formula  symmetry  case  functional  remark  WF [eV]
YPt2GaGe  P4/nmm  (100) surface, 8.3 Å film  r²SCAN+SOC  -  4.25
V4Cr  R-3m  (10-11) surface, 13.8 Å film  r²SCAN-L  -  3.73
CaMgCu(10-10) slab  P-62m  19.5 Å thick film  r2SCAN  -  2.79
TiB(100) slab  Cmcm  4.9 Å thick film  r2SCAN  -  3.93
ZrPd3(100) slab  I4/mmm  5.9 Å thick film  r²SCAN+rVV10  -  4.34
Y3RhPd2InSn2(110) slab  Amm2  7.1 Å thick film  AM05  -  2.99
Ca6ZnAl(100) slab  I4/mmm  5.3 Å thick film  r2SCAN  -  2.93
TaRh2  Cmcm  (001) surface, 5.8 Å film  PBEsol  -  4.80
MoNi2Zn  -  (110) surface slab, thickness ≈ 7 Å, Ti substituted for the outermost Mo  HISS  -  4.06
Ca3Y(100) slab  P4/nmm  9.4 Å thick film  r²SCAN+SOC  -  2.79
PbRu2O6(11-20) slab  P-31m  10.5 Å thick film  PBEsol  -  5.44
Nb2PtGa3(10-10) slab  P6_3/mmc  13.4 Å thick film  r²SCAN+rVV10+SOC  -  4.18
LaYAg2(110) slab  Fm-3m  5.2 Å thick film  r2SCAN  -  2.95
Co4PtNi8(100) slab  C2/m  7.8 Å thick film  PBEsol  -  4.54
UNi2As2(100) slab  P4/nmm  8.3 Å thick film  HSE06  doubtful  4.28
MgPd6Ga8  -  (10-11) surface slab, about 12 Å thick, orientation given in the ordered crystal's axes, with tin in place of the outermost gallium  HSEsol  -  4.61
LaNiAs2  P4/nmm  (100) surface, 7.9 Å film  HSE06  -  3.62
CaCu2Al(11-20) slab  R3m  6.3 Å thick film  rev-vdW-DF2  -  3.73
MgCu6Zn6(10-11) slab  P6/mmm  11.4 Å thick film  HSE06  -  4.37
MgRh2Zn2(100) slab  P4/mbm  10.3 Å thick film  r2SCAN  -  4.28
Ni3GeSe4(100) slab  I-42m  13.4 Å thick film  vdW-DF-cx  -  4.81
La2RhSn4(110) slab  Amm2  8.1 Å thick film  PBEsol  -  3.61
Zr3Co2Cu(110) slab  P4/mmm  4.5 Å thick film  PBEsol  -  3.73
Fe2CoNi4(11-20) slab  R3m  3.7 Å thick film  PBEsol  -  4.48
NiCu5(11-20) slab  P-3m1  3.8 Å thick film  r2SCAN  -  4.44
Y2Al  Pnma  (010) surface, 5.1 Å film  r2SCAN  -  3.10
HfNiGe(10-10) slab  P6_3mc  14.0 Å thick film  BEEF-vdW  -  5.02
SrMg2Y(110) slab  P4/mmm  5.6 Å thick film  TASK  -  2.96
IrCo2Ni  -  (11-20) surface slab, ca. 8 Å thick  PBEsol  -  4.73
Y6CSe3S2(010) slab  C2/m  11.6 Å thick film  optB86b-vdW  -  3.12
NiSi2  -  (311) film, about 15 Å thick, with Al for the outermost Si  HSE06  -  4.82
BaPd2Al5(010) slab  Immm  14.6 Å thick film  BEEF-vdW  -  3.60